Calculated properties

LiPaO3 [R3c]
functional: DFT (r2SCAN)
atomic volume: 13 Å³ per atom

CuS2 [Pa-3], (201) surface
functional: DFT (r2SCAN)
E_surf: 0.4 J/m2

CsRbGeCl6 [F-43m, no. 216]
functional: r2SCAN+rVV10
crystal density: 3.35 g/cm3
energy relative to competing phases: 4 meV/atom
cohesive energy per atom: 3.23 eV/atom

Cs4CdPdTe4 [Ibam, no. 72]
functional: r2SCAN+rVV10
crystal density: 4.77 g/cm3
energy relative to competing phases: 107 meV/atom
cohesive energy per atom: 2.82 eV/atom

Ti3Nb3Ga2 [R32, no. 155]
functional: DFT (PBEsol)
bulk elastic modulus: 150 GPa

Zr6PtPb [Pm-3, no. 200]
functional: phonons alone in r2SCAN, at 300 K
mean free path of conduction electrons at 300 K with the r2SCAN meta-GGA: 2.3 nm

CsBaBi2O6 [Fm-3m]
functional: r2SCAN+rVV10
magnetic moment per atom: 0.0 μ_B/atom

CrMoF6 [R-3, no. 148]
functional: r2SCAN+U
crystal density: 4.23 g/cm3
energy relative to competing phases: -6 meV/atom

Ge3N4 [I-43d, no. 220]
functional: hybrid DFT (HSE06)
n-type Fermi surface complexity factor Nv*K* from HSE06: 1
smallest principal electron effective mass (HSE06): 0.25 m_e
HSE06 electron effective mass along the heaviest direction: 0.25 m_e
minimum same-k energy spacing from the lowest conduction band to the next near the conduction band minimum in HSE06: 1.09 eV
assured electron Fermi-surface complexity factor Nv*K* at the HSE06 level: 1
assured DOS mass md* for electrons from HSE06: 0.24 m_e

ReIrSi2 [P21, no. 4]
functional: DFT (r2SCAN)
bulk elastic modulus: 205 GPa

Li2LuCu2Te4 [R-3m, no. 166]
functional: r2SCAN+D4
bulk elastic modulus: 39 GPa

SrLa3Mn4Sn4 [P4mm, no. 99]
functional: DFT (r2SCAN)
maximum on-site magnetic moment: 4.18 μ_B
magnetization: 0.00 T
absolute value of the spin polarization at EF: 0.00 %
energy of the lowest non-ferromagnetic order relative to the ferromagnetic state: -87 meV per magnetic atom

LaRhC2 [P41, no. 76]
functional: hybrid DFT (HSE06)
computed Eg^dir: 0.43 eV

Zn5Ga16O2N18 [Cm], (100) surface
functional: DFT (r2SCAN)
remark: may be polar
E_surf: 0.9 J/m2

LiMgCoB6 [Pmma]
functional: DFT (PBEsol)
formation energy per atom: -0.2 eV/atom

Ba2AgO4 [I4/mmm, no. 139], spin-orbit: if heavy
functional: r2SCAN with the coupling to phonons
linear specific heat coefficient γel (r2SCAN, incl. any SOC correction): 1.89 mJ/(mol K²)